1. La3Ni2Zn2Si4 in Immm: r2SCAN electrons per atom (filled shells, La 5d) 2.4, band centre from the Fermi level (filled shells, La 5d) -2.34 eV, electrons per atom (filled shells, La 4f) 0.2, band centre from the Fermi level (filled shells, La 4f) -1.97 eV, electrons per atom (filled shells, Ni 3d) 8.9, band centre from the Fermi level (filled shells, Ni 3d) -2.06 eV
2. Ta4GeC2S in P-6m2: r2SCAN electrons per atom (filled shells, C 2p) 3.3, band centre from the Fermi level (filled shells, C 2p) -5.51 eV, electrons per atom (filled shells, S 3p) 4.5, band centre from the Fermi level (filled shells, S 3p) -6.48 eV
3. Bi2CdRhO6 (bismuth cadmium rhodium oxide) in R3, #146: r2SCAN electrons per atom (filled shells, Rh 4d) 7.1, band centre from the Fermi level (filled shells, Rh 4d) -2.99 eV, electrons per atom (filled shells, O 2p) 5.0, band centre from the Fermi level (filled shells, O 2p) -3.69 eV
4. BeMoN2 (beryllium molybdenum nitride) in P63mc, #186: r2SCAN electrons per atom (filled shells, Mo 4d) 4.3, band centre from the valence band top (filled shells, Mo 4d) -4.21 eV, electrons per atom (filled shells, N 2p) 4.1, band centre from the valence band top (filled shells, N 2p) -4.75 eV
5. CaNi2RuO6 (calcium nickel ruthenium oxide) in R3, #146: r2SCAN+U electrons per atom (filled shells, Ni 3d) 8.1, band centre from the valence band top (filled shells, Ni 3d) -3.24 eV, electrons per atom (filled shells, Ru 4d) 5.5, band centre from the valence band top (filled shells, Ru 4d) -4.08 eV, electrons per atom (filled shells, O 2p) 5.0, band centre from the valence band top (filled shells, O 2p) -3.15 eV
6. Ti6RhBi2 intermetallic in P-62m, #189: r2SCAN electrons per atom (filled shells, Bi 6p) 3.8, band centre from the Fermi level (filled shells, Bi 6p) -3.81 eV
7. La2AgS4 (lanthanum silver sulfide) in P21/c, #14: r2SCAN electrons per atom (filled shells, Ag 4d) 9.8, band centre from the valence band top (filled shells, Ag 4d) -3.53 eV, electrons per atom (filled shells, La 5d) 1.8, electrons per atom (filled shells, La 4f) 0.2, band centre from the valence band top (filled shells, La 4f) -1.48 eV, electrons per atom (filled shells, S 3p) 4.7
8. TlBr3 in R-3: r2SCAN+rVV10 electrons per atom (filled shells, Tl 6s) 1.1, band centre from the valence band top (filled shells, Tl 6s) -5.36 eV, electrons per atom (filled shells, Tl 6p) 1.4, electrons per atom (filled shells, Br 4p) 5.2, band centre from the valence band top (filled shells, Br 4p) -1.14 eV
9. La6Mg23Ge (lanthanum magnesium germanide) in Fm-3m, #225: r2SCAN electrons per atom (filled shells, La 5d) 2.8, band centre from the Fermi level (filled shells, La 5d) -1.23 eV, electrons per atom (filled shells, La 4f) 0.1, band centre from the Fermi level (filled shells, La 4f) -0.87 eV, electrons per atom (filled shells, Ge 4s) 1.4, band centre from the Fermi level (filled shells, Ge 4s) -7.64 eV
10. La2NiGa12 intermetallic in P4/nbm, #125: r2SCAN electrons per atom (filled shells, Ga 4s) 1.0, band centre from the Fermi level (filled shells, Ga 4s) -6.62 eV, electrons per atom (filled shells, Ga 4p) 2.0, band centre from the Fermi level (filled shells, Ga 4p) -3.65 eV
11. Li4CoH6 (lithium cobalt hydride) in P4/mnc, #128: r2SCAN electrons per atom (filled shells, Co 3d) 8.1, band centre from the Fermi level (filled shells, Co 3d) -3.29 eV, electrons per atom (filled shells, H 1s) 1.4, band centre from the Fermi level (filled shells, H 1s) -5.79 eV
12. La3YSb2 in Immm: r2SCAN+rVV10 electrons per atom (filled shells, Sb 5s) 1.5, band centre from the Fermi level (filled shells, Sb 5s) -9.46 eV, electrons per atom (filled shells, Sb 5p) 3.7, band centre from the Fermi level (filled shells, Sb 5p) -2.75 eV
13. MgMoNi6 intermetallic in P4/mmm, #123: r2SCAN electrons per atom (filled shells, Mo 4d) 5.4, band centre from the Fermi level (filled shells, Mo 4d) -3.92 eV, electrons per atom (filled shells, Ni 3d) 8.9, band centre from the Fermi level (filled shells, Ni 3d) -2.24 eV
14. FeRhPt intermetallic in Cmcm, #63: r2SCAN electrons per atom (filled shells, Fe 3d) 6.4, band centre from the Fermi level (filled shells, Fe 3d) -3.62 eV, electrons per atom (filled shells, Rh 4d) 8.4, band centre from the Fermi level (filled shells, Rh 4d) -2.59 eV, electrons per atom (filled shells, Pt 5d) 9.0, band centre from the Fermi level (filled shells, Pt 5d) -3.70 eV
15. Ag2Ni2AsO6 in C2/m, #12: r2SCAN+U electrons per atom (filled shells, As 4p) 1.1, band centre from the Fermi level (filled shells, As 4p) -6.17 eV, electrons per atom (filled shells, O 2p) 5.0, band centre from the Fermi level (filled shells, O 2p) -3.73 eV
16. KEuS2 (potassium europium sulfide) in R-3m, #166: r2SCAN+rVV10 electrons per atom (filled shells, K 3p) 6.0, band centre from the Fermi level (filled shells, K 3p) -12.92 eV, electrons per atom (filled shells, Eu 5d) 1.8, electrons per atom (filled shells, Eu 4f) 6.4, band centre from the Fermi level (filled shells, Eu 4f) -0.97 eV, electrons per atom (filled shells, S 3p) 4.8